First-principles data

Electrons in Lu2Ti2O7 (C2/m) was studied in HSE06+SOC (remark: The electrons are so heavy that they may hop rather than move in bands, which the calculation assumes), where its thermopower at 600 K for a doping level of 1e+18 cm⁻³ equals -847 uV/K, its thermopower at 600 K for a doping level of 1e+19 cm⁻³ equals -648 uV/K, its thermopower at 600 K for a doping level of 1e+20 cm⁻³ equals -450 uV/K and its thermopower at 600 K for a doping level of 1e+21 cm⁻³ equals -252 uV/K. tetragonal BaLaMgO6Ru (I-4, No. 82) was studied in r2SCAN (remark: has imaginary modes; without LO-TO splitting), where its highest phonon wavenumber at q = 0 (without LO–TO splitting) equals 728 cm⁻¹. Within HSE06+SOC, Sb2TeSe2 (R-3m) is found to have a Seebeck coefficient at zero doping and 300 K with 1/τ(E) ∝ DOS(E) of -478 uV/K, a Seebeck coefficient at zero doping and 600 K with 1/τ(E) ∝ DOS(E) of -302 uV/K and a Seebeck coefficient at zero doping and 900 K with 1/τ(E) ∝ DOS(E) of -206 uV/K. hexagonal Ca4H14Mg3 (P-62m, No. 189) was studied in r2SCAN, where its conduction-band Fröhlich electron–phonon coupling constant equals 2.20, its electron polaron binding energy E_p equals 252 meV, its electron polaron effective mass equals 1.9 m_e, its hole–LO-phonon Fröhlich coupling α_h equals 2.38, its binding energy E_pol of a hole polaron equals 274 meV and its m* (hole polaron) equals 2.3 m_e. orthorhombic Al2CaN4Si (Pmn21, No. 31) (at 600 K) was studied in r2SCAN, where its phonon frequency at which cumulative κ_lat reaches 50% of the total equals 101 cm⁻¹ and its phonon frequency at which cumulative κ_lat reaches 90% of the total equals 354 cm⁻¹. Holes in Ag2MgGeS4 (Pmn21) was studied in HSE06+SOC, where its maximum PF/τ at 300 K with a Seebeck coefficient of at least 100 μV/K in magnitude equals 9.5 ×10¹⁰ W/(m K² s). Within HSE06+SOC, electrons in CuCd2GaTe4 (I-42m) is found to have a maximum PF/τ at 300 K with a Seebeck coefficient of at least 100 μV/K in magnitude of 1.2 ×10¹⁰ W/(m K² s), a maximum PF/τ at 600 K with a Seebeck coefficient of at least 100 μV/K in magnitude of 11 ×10¹⁰ W/(m K² s) and a maximum PF/τ at 900 K with a Seebeck coefficient of at least 100 μV/K in magnitude of 24 ×10¹⁰ W/(m K² s). orthorhombic IMnO2Sr (Cmcm, No. 63) was studied in r²SCAN+U, where its rms vibrational amplitude of strontium along a single axis at T = 0 K equals 0.042 angstrom, its rms vibrational amplitude of manganese along a single axis at T = 0 K equals 0.044 angstrom, its rms vibrational amplitude of oxygen along a single axis at T = 0 K equals 0.058 angstrom and its rms vibrational amplitude of iodine along a single axis at T = 0 K equals 0.045 angstrom.